Computed values

compound	space group	system	method	result
Mo3WO12	#8	-2.4% isotropic strain within the (001) plane	vdW-DF	energy relative to the unstrained structure 7.559 meV atom⁻¹; average in-plane stress (tensile positive) -3.581 GPa
PbGe3Si	#44	-	PET-OMAD-S (machine-learned potential)	bulk modulus 55 GPa